Crystal	System	Theory	Remark	Result
zincite (zinc oxide)	P_O defect, net spin 0 μB at charge +5 and 1 μB at charge +4, in a metastable form at charge +5	DD-r2SCAN	it has rearranged away from the named sites; the same atoms are lower as another defect; one charge is never the lowest (negative U); an unsure charge correction	mass-weighted displacement ΔQ between the charge states (+5/+4) 5.92 amu^½ Å; largest displacement of an atom between the charge states (+5/+4) 0.47 Å
O-site N in amorphous Ga-Zn mixed oxide ([Ga]:[Zn] = 2:1)	at an O site originally bonded to Ga at 1.80 Å, Ga at 1.84 Å, Zn at 2.13 Å	HISS	a learned potential made the glass; not checked against measurements, and a related check on crystals missed; a single hole may be bound too weakly; one site in one model; includes a lasting rearrangement of the glass	effective correlation energy U 0.31 eV
amorphous GeS2	reaction Ge-S + H2 → Ge-H + H-S of one molecule with one Ge-S bond, at one 2.33 Å bond picked for a low transition state, with the attacked Ge bonded to 4 S, and the leaving S to 3 Ge at angles of 76° and 81° to the bond	r2SCAN on r2SCAN+rVV10 geometries	not checked against measurements; a learned potential made the glass	energy of the molecule beside the bond before it reacts (relative to the free gas and the empty glass) 0.04 eV
Si(001)-(2×1) surface terminated with hydrogen except at the reaction site	band of the bend of SiH bonded to three Si (2 modes per cell) at the reacting site after the step Ge2H6(g) → Ge2H5* + H* (at the two atoms of one dimer (bare Si and bare Si)), 2.4 nm² cell	DFT (PBEsol)	not checked against measurements; the product may have lower forms; rough, from few k-points	infrared intensity (per cell, summed over both in-plane directions) 440 km/mol